DFT results

We ran DFT-r2SCAN on the (110) surface plane of Ti-Ru-Pt-Al compound TiRu₂Pt₂Al₃ (space group P4mm) (t_film = 8.7 Å) and found that its ⟨d_NN⟩ is 2.535 Å, its slab thickness between the outermost nuclei is 6.714 Å and its closest atom–atom distance is 2.410 Å. We ran DFT-r2SCAN on the (112̄0) surface plane of Ni-Ag-Cu compound NiAgCu₂ (space group R3̄m) (t_film = 6.6 Å) and found that its density of states within about 0.2 eV of the Fermi energy is 0.576 states/eV per atom. When Bi₃As₅Se₁₂ (space group Pm) is calculated with DFT (LDA), the conduction-band effective mass is 0.27 m_e. We ran r²SCAN+D3(BJ) on Zr₃S₂Se₄ (space group C2/m) and found that its length of lattice vector a is 13.87 Å, its unit-cell edge length b is 3.748 Å, its lattice parameter c is 8.880 Å, its D_calc is 4.872 g/cm³, its ⟨d_NN⟩ is 2.609 Å and its ∠(a, c) of the conventional cell is 105.2 degrees. We ran DFT-PBEsol on GaAl₃N₃Sb (space group P3m1) and found that its density of states within about 0.2 eV of the Fermi energy is 0.141 states/eV per atom. When the S_Te defect (site 1 of 2) in cesium lanthanum telluride CsLaTe₂ (space group R3m) (sublattice concentration 1/14) is calculated with DFT-r2SCAN, the length of lattice vector a is 4.716 Å, the lattice parameter c is 26.98 Å, the mean dopant–neighbour distance over the 3 closest atoms is 2.923 Å and the atomic volume change ΔΩ/Ω_0 is -1.758 %. When ordered CdS₀.₅Te₀.₅ (space group Pmc2₁) is calculated with r²SCAN+D3(BJ), the V/N is 29.5 Å³ per atom. When Al substituting for B in RaB2PbO6 (space group R-3) (1 in 8) is calculated with DFT-r2SCAN, the length of lattice vector a is 5.137 Å, the lattice parameter c is 18.80 Å, the mean dopant–neighbour distance over the 3 closest atoms is 1.782 Å and the atomic volume change ΔΩ/Ω_0 is 0.516 %.